DFT results

## amorphous In-Ga-Zn-O (In:Ga:Zn = 1:1:4), Zn atom (neighbours O at 1.90 and 1.92 Å; H at 1.60 Å; nearest metal Zn at 2.98 Å; 1.6 Å from the defect) at an O vacancy with one H 3.0 Å away (charge -1; as H on metal; the missing O was bonded to 1 In and 2 Zn; the metals nearest to the vacant site are In at 1.5 Å, Zn at 1.7 Å, Zn at 2.6 Å, Ga at 3.1 Å and Zn at 3.1 Å)
r²SCAN ΔSCF results
remark: not checked against measurements; a learned potential made the glass; metals trap two of the electrons, and in HSE06 such forms are almost never as stable as charge +1; without the cell's charged background, about 0.2 eV higher per unit of positive charge
ΔE$_{B}$(Zn 2p) with respect to the pristine-film Zn average: 0.39 eV

## TaB$_{2}$ (P6/mmm, no. 191), interstitial Cl (Cl$_{\mathrm{i}}$), in 1 bar HCl + 1 bar H$_{2}$, provided no compound precipitates
PBEsol on rescaled r²SCAN geometries results
remark: not checked against measurements; the real crystal is probably full of vacancies, unlike this ideal one; the small cell strains the interstitial, raising its energy
log₁₀ c$_{eq}$ (dissolved Cl atoms per host atom, T = 100 °C): -166.6
log₁₀ c$_{eq}$ (dissolved Cl atoms per host atom, T = 400 °C): -94.9
log₁₀ c$_{eq}$ (dissolved Cl atoms per host atom, T = 800 °C): -61.5

## α-Al$_{2}$O$_{3}$, Fe incorporated on the Al sublattice (FeAl), 1 × 10^20 defects per cm^3, each with charge +1 and 2 unpaired electrons, no scattering by free carriers, mean over crystal directions
r²SCAN + T-matrix and Boltzmann transport results
remark: this method missed its lab check on dopants that give free carriers; the defect's scattering is probably a little low; leaves out scattering by the defect's spin or reorientation; the change in the bonds probably reaches beyond the atoms calculated
κ$_{ph}$ at T = 200 K: 64.3 W/(m K)
κ$_{ph}$ at T = 400 K: 25.1 W/(m K)
κ$_{ph}$ at T = 600 K: 16.3 W/(m K)

## amorphous In-Ga-Zn-O (In:Ga:Zn = 1:2:1), O atom (neighbours Zn at 1.97 Å (which has 5 O), In at 2.06 Å (5 O), In at 2.12 Å (6 O)), no defects, quench #7, broadening = 1 eV, energy calibrated to expt. ZnO peak
r²SCAN with a full core hole results
remark: not checked against measurements; a learned potential made the glass
O K-edge XANES peak height (absolute cross section, peak 1 of 4): 0.83 Mb
O K-edge absorption cross section at the 2nd of 4 peaks: 0.77 Mb
O K-edge XANES intensity at the top of peak 3 of 4 (as a cross section): 0.61 Mb
O K-edge absorption cross section at the 4th of 4 peaks: 0.45 Mb

## NbSi2 (P6222), Mg on Nb's site
r2SCAN meta-GGA results
QTAIM atomic charge q(Mg): 1.64 e
atomic magnetic moment of magnesium: 0 μB
trace of the relaxation volume tensor: 2.9 Å^3
shortest magnesium-silicon distance: 2.64 Å
shortest magnesium-niobium distance: 3.25 Å

## zinc-blende CdTe (F-43m), Al on Cd's site
r²SCAN+rVV10 results
aluminum Bader net charge at a total defect charge of +1: 2.01 e

## the product complex of the gas-phase abstraction MoBr4 + SiCl3 → MoBr3 + SiBrCl3, quartet
PW6B95-D3(BJ)//ωB97X-D3(BJ) results
remark: not checked against measurements
ΔH_298 with respect to the isolated reactants: -111.4 kJ/mol

## wet-etch reaction in which HF in water breaks the Si-Si bond of silicon modeled as a Si(SiH$_{3}$)(OH)$_{2}$-SiH$_{3}$ cluster, associative attack at 1 molar etchant, with 6 more water molecules included explicitly
LC-ωPBE-D3(BJ)/SMD//B3LYP-D4 results
remark: this method missed its lab check; rough, as its top isn't a saddle
Gibbs energy of activation at 25 °C taken as the largest increase from the reactants or any preceding minimum: 88.5 kJ/mol
log10 of the Eyring rate constant per bond (s⁻¹) at 25 °C and 1 M etchant: -2.7

## non-crystalline In-Zn oxide of metal composition In:Zn = 1:2, Zn atom (bonded to 4 O; 3.47 Å from the defect) at an O vacancy with one H 2.4 Å away (charge -1; as H on metal; the missing O was bonded to 2 In and 2 Zn; the metals nearest to the vacant site are In at 1.8 Å, Zn at 2.2 Å, In at 2.4 Å, Zn at 2.4 Å and Zn at 3.5 Å)
HSE06 on r²SCAN geometries results
remark: such values missed their lab check; a learned potential made the glass; it may ionize in a larger cell; metals trap two of the electrons, and in HSE06 such forms are almost never as stable as charge +1
⁶⁷Zn quadrupole coupling C_Q (eQV_zz/h): -23.1 MHz

## diamond-cubic Ge, vacancy-H pair (V$_{\mathrm{Ge}}$–H$_{\mathrm{i}}$), most stable geometry for each charge state
HSE06 hybrid DFT results
relaxation volume of the defect with charge 0: -9.4 Å^3
lowest (most negative or least positive) strain derivative of the formation energy among defect orientations, (001) biaxial tension, q = 0: 20 meV/%
biaxial strain coefficient of the defect formation energy ((001) plane, tensile positive), highest value over all orientations, charge state 0: 127 meV/%
minimum ∂E$_{form}$/∂ε over orientations, uniaxial tension along [110] with lateral relaxation, charge state 0: -12 meV/%
highest slope of formation energy vs. tensile strain among defect orientations, uniaxial stress along [110], charge 0: 136 meV/%

## sublimation 1/2 In2(C8H18As)2(Et)4(s) → InAsC12H28(g) (C8H18As has SMILES CC(C)(C)[As-]C(C)(C)C), molecular solid, P2/c, 2 f.u. per primitive cell
rev-vdW-DF2 results
remark: this method missed its lab check on differences between like compounds; probably too high, as the crystal has no thermal expansion or disorder
ΔS$_{sub}$(298 K, 1 bar): 260 J/(mol K)

## rhombohedral LaAlO3 (R-3c), N on O's site, net spin 1 μB at charge 0 and 0 μB at charge -1
DD-r²SCAN results
remark: such values missed their lab check
E$_{em}$^vert (e⁻ capture, initial q = 0): 2.60 eV
vertical optical ionization energy, electron to the conduction band, initial charge state -1: 4.79 eV
vertical optical emission energy, defect to valence band, charge -1 before capture: 1.46 eV
E$_{abs}$ for hole photoemission to the valence band from q = 0 (vertical): 3.64 eV

## baddeleyite-type HfO$_{2}$, S-vacancy pair (SO–VO), most stable geometry for each charge state
DD-r²SCAN results
remark: not checked against measurements
lowest principal value of the defect elastic dipole, q = +2, Fermi energy at the valence-band maximum (expansion positive): 6.1 eV
intermediate principal value of the elastic dipole tensor (positive = expansive) for charge state +2, Fermi level at the VBM: 12.6 eV
highest principal component of the elastic dipole tensor, P$_{max}$ (charge state +2, Fermi level at the valence band maximum, positive for expansion of the host): 17.1 eV

## reaction Hf(cyclo[CCHCHCHCH])Cl* → HfCl* + cyclo[CCHCHCHCH]* on Hf/N-terminated HfN(100)
harmonic transition-state theory on rev-vdW-DF2 results
remark: this method missed its lab check on barriers; the saddle is mainly another motion than the bond's breaking
log10(k$_{f}$/s⁻¹) at 200 °C: -10.5
log10(k$_{f}$/s⁻¹) at 300 °C: -6.3
log10(k$_{f}$/s⁻¹) at 400 °C: -3.4
log10 of the reverse rate constant in s⁻¹ at 300 °C, per site at unit coverages: 9.2

## reaction Co(tmeda)Cl2* → Co(tmeda)Cl* + Cl* on Co/Si-terminated CoSi(100) precovered with 3.8 I per nm², 1.56 nm² cell, tmeda: tetramethylethylenediamine
harmonic transition-state theory on rev-vdW-DF2 results
remark: this method missed its lab check on clean surfaces' barriers; the search may have missed a lower arrangement of the layer; any barrier to entering the layer is left out; may be too fast, as any rise to the separated fragments isn't counted
log10 of the reactive uptake coefficient at 300 °C, excluding site blocking by the layer: 0.0

## Al(C2H5)2(MeCp) adsorbed on Al-terminated D023-ZrAl3(110)
optB88-vdW//rev-vdW-DF2 results
remark: the same calculation in rev-vdW-DF2 missed its lab check; some starts fell apart, so it may be short-lived
ΔE$_{ads}$ (negative for stable adsorption): -1.29 eV
formation energy, ΔE$_{form}$, using solid Al, CH$_{4}$ gas and H$_{2}$ gas as references: 7.67 eV

## an N dangling bond (backed by two Si and one Ga) with added H near the interface of Si3N4 on the polar faces of GaN, 1.1 Å into the amorphous Si3N4 from interface 1, the Ga face, (0001), of GaN against Si3N4
HSE06 hybrid DFT results
remark: one site in one model; a lower structure may be missing; not checked against measurements
E$_{b}$ vs. free H atom (E$_{F}$ = E$_{v}$ + E$_{g}$/2 in GaN, > 0 if bound): 4.13 eV
binding energy relative to an isolated H atom with the Fermi level at the conduction band minimum of GaN (positive = bound): 2.53 eV

## InGaZnO4 (R3m) with W on 4% of the In sites (4.9×10²⁰ cm⁻³), crystal with Ga and Zn in separate layers, periodic array of neutral dopants, at the undoped r2SCAN lattice, site symmetry 3m, no spin-orbit coupling
LAK on r²SCAN geometries results
remark: the same calculation in HSE06 missed its lab check; dopant states pin the Fermi level, so the carrier count is an estimate
rigid-band optical mass m*$_{opt}$ along c of the undoped crystal at matched electron density: 0.330 m0
free-carrier optical mass for light polarized perpendicular to c (rigid-band host, equal electron concentration): 0.330 m0

## Al vacancy near the interface of Al$_{0.5}$Ga$_{0.5}$N strained in-plane to the GaN(0001) lattice, 1.0 Å inside Al$_{0.5}$Ga$_{0.5}$N, measured from interface 2 with the N-polar (000-1) face of GaN, bonded to 4 N
HSE06 hybrid DFT results
remark: one site in one model; a metastable level; a broken-symmetry spin state; this method missed its lab check
trap energy E$_{T}$ − E$_{v}$ in GaN band-edge reference, vertical transition +1 → 0: 1.00 eV
relaxation energy after the vertical transition from charge +1 to 0: 0.37 eV
trap energy E$_{T}$ − E$_{v}$ in GaN band-edge reference, vertical transition 0 → +1: 0.27 eV
relaxation energy after the vertical transition from charge 0 to +1: 0.36 eV
configuration-coordinate difference ΔQ between the +1 and 0 charge states: 1.5 amu^½ Å

## Zn$_{7}$MgSe$_{8}$ (F-43m, no. 216), Li incorporated on the Zn sublattice (LiZn), ordered alloy, Wyckoff position 4b, coordinated by 4 Se at an average distance of 2.47 Å
r²SCAN with HSE06 band edges + a hydrogenic model with r²SCAN's band mass results
remark: the host's gap may be too narrow; this method missed its lab check
trap level E$_{t}$ − E$_{v}$ (0/-1): 0.13 eV
trap depth E$_{c}$ − E$_{t}$ (0/-1): 2.37 eV

## Mg-for-Si substitution at the (112)[1-10] symmetric tilt grain boundary in MoSi$_{2}$ with the C11b structure, one solute per 0.82 nm² of boundary area
DFT (PBEsol) results
remark: not checked against measurements
ΔW$_{sep}$ per solute atom (Rice-Wang), solute at the most stable site of either fracture surface, negative for embrittlement: -0.81 eV

## hydroxylated (-111)-oriented monoclinic ZrO$_{2}$ surface with 4.5 × 10¹⁴ bridging OH/cm², band of the Zr-O stretch of O bonded to Mo and Zr (mixed with the antisymmetric Zr-O stretch of O bonded to Mo and three Zr; Mo-O stretch of O bonded to Mo and three Zr; one mode per cell) at the reacting site after the step O-H* + MoO2Cl2 → O-MoO2Cl* + HCl, lateral cell size 1.3 nm²
DFT (PBEsol) results
remark: the product may have lower forms
bond length averaged over the stretching bonds: 2.227 Å

## reaction Ir(C2H4)2(Cp)* → Ir(C2H4)(Cp)* + C2H4* on Ir(211) precovered with 7.7 O per nm², simulation cell of 1.82 nm² in the surface plane
r²SCAN+rVV10//rev-vdW-DF2 results
remark: the same calculation in rev-vdW-DF2 missed its lab check on clean surfaces' barriers; the clean surface was searched harder than the layer; it binds differently on the clean surface; the clean surface's value is doubtful
transition-state energy relative to that on the clean surface, both referenced to the gas phase: 3.91 eV

## short-circuited CoSi$_{2}$(001)/Hf$_{0.5}$Zr$_{0.5}$O$_{2}$(001)/CoSi$_{2}$(001) capacitor with a ferroelectric Pca2_1 film and Si-terminated electrodes, 8 cation planes thick, ordered alloy, fluorite-type CoSi2 strained to fit the film, abrupt single-domain model, polarization counted from cubic fluorite, with 1/2 O removed and 1/2 N added for each outermost cation at its top interface, polarized toward the top interface
TASK on r²SCAN+rVV10 geometries results
remark: the same calculation in HSE06 missed its lab check; the electrode is strained by up to 5.1%
conduction-band offset from the electrode Fermi level (P away from the interface): 1.94 eV
Φ$_{n}$ (P pointing toward the interface): 2.43 eV
hole Schottky barrier height with polarization pointing away from the interface: 3.38 eV
Schottky barrier for holes Φ$_{Bp}$ (P toward the contact): 2.89 eV

## reaction Al(CH$_{3}$)$_{3}$* + CuI* → Al(CH$_{3}$)$_{3}$I* + Cu* on Al/Cu-terminated θ-CuAl$_{2}$(101)
rev-vdW-DF2 results
remark: this method missed its lab check; the surface itself rearranges; no saddle was found on the path; further bonds break past the saddle; the top lies below the separated reactants or products
forward barrier on the proposed reaction coordinate, measured from the reactants adsorbed apart from each other: 0.09 eV

## ZnO (P63mc) with Mo on 6.25% of the Zn sites (2.6×10²¹ cm⁻³), periodic array of neutral dopants, at the undoped r2SCAN lattice, site symmetry m, no spin-orbit coupling
LAK on r²SCAN geometries results
remark: not checked against measurements; another form is close in energy, and other methods may prefer it
mag. moment/dopant: 2.96 μB
on-site magnetic moment of molybdenum: 2.36 μB
magnetic moment on the atoms neighboring Mo: 0.23 μB

## GaN(0001), with OH on three in four of the top Ga atoms and H2O on the rest, surface O atom (bonded to H and Ga, and to Zn of the adsorbate; donating an H bond to O; level with the adsorbate-free surface's top heavy atom; one of 3 alike) beside the adsorbed product of the step O-H* + ZnEt2 → O-ZnEt* + C2H6, coverage 0.95 per nm²
HSE06 ΔSCF on r²SCAN+rVV10 geometries results
remark: its lab check passed, but had no case like this; the slab has an unscreened polarization field; the surface is metastable, as it has a lower form; the slab's own field lowers the top's lines by roughly 0.2 eV against the substrate's; the product may have lower forms
O 1s binding energy (referenced to the vacuum level of the adsorbate-free surface, calibrated to one measured line): 536.29 eV

## polar orthorhombic (Pca21) HfO2 with Tm on 6.25% of the cation sites and compensating vacancies on 1.56% of the O sites, stress-free, one quasi-random Hf30Tm2O63 cell, uniform polarization reversal with the polar and spacer layers swapping roles
DFT (PBEsol) results
remark: not checked against measurements
E$_{reversed}$ − E$_{initial}$ (dopants fixed in place): 15.2 meV per formula unit
c-axis spontaneous polarization, half the polarization change on switching: 49.6 μC/cm²

## HfS$_{2}$(P-3m1):Cl_S 2.08%, 6.2×10²⁰ cm⁻³, periodically doped bulk layered solid, neutral dopants, cell held at the pristine r2SCAN+rVV10 size and shape, no spin-orbit interaction
r²SCAN on r²SCAN+rVV10 geometries results
remark: the same calculation in HSE06 missed its lab check
theoretical Δ(E$_{C}$ − E$_{V}$) of the pristine host with the same density n of jellium-compensated electrons: 0.011 eV
Drude effective mass of the pure host with as many conduction electrons on a homogeneous positive background: 0.697 m0
unscreened ω$_{p}$ of the jellium-compensated pristine host at equal electron concentration: 1.11 eV

## bare MoO$_{3}$(010) in the α phase, recoil ejection of O from the surface, O atom 1.95 Å below the topmost atom, with 2 O-Mo bonds to the surface, 10.34 eV recoil along the outward surface normal, 1.29 nm² cell, 0 K, single trajectory
r²SCAN molecular dynamics results
O restoring force (t = 61.06 fs): 0.64 eV/Å
O restoring force (t = 82.06 fs): 0.14 eV/Å
O restoring force (t = 105.27 fs): -0.06 eV/Å
O restoring force (t = 125.55 fs): -0.02 eV/Å
O restoring force (t = 149.55 fs): 0.02 eV/Å

## beta-Si3N4 (P63/m), interstitial Na, charge +1
r²SCAN + T-matrix results
remark: not checked against measurements; the defect's scattering is probably a little low; a charged defect's resonance can depend on the cell's size; this method makes the pure crystal's conductivity far too high; rough, as an atom is too loosely held to be harmonic
lowest resonant phonon-scattering frequency, sharp or broad, from the scattering phase shifts: 0.80 THz

## the reaction Cu(acac)2(g) + 2 Al(CH3)3(g) → Cu(s) + 2 Al(acac)(CH3)2(g) + 2 CH3(g), acac: acetylacetonate
ωB97M-V with measured sublimation enthalpies results
remark: this method missed its lab check
heat of reaction at 298 K (ΔH): -1.67 eV